First-principles data

A surface Mo atom (bonded to 10 Mo, and to 2 F of the adsorbate; level with the adsorbate-free surface's top heavy atom; one of 4 alike) beside reacted SF6 (split into S (on Mo) and 6 × F (on Mo)) on bare Mo(110) (coverage 0.89 per nm²) was studied in PBEsol ΔSCF on r²SCAN+rVV10 geometries (remark: its lab check passed, but had no case like this; other products may be lower), where its Mo 3d5/2 binding energy (referenced to the Fermi level, calibrated to one measured line) equals 227.97 eV and its ΔEB(Mo 3d5/2) relative to the substrate line equals 0.08 eV.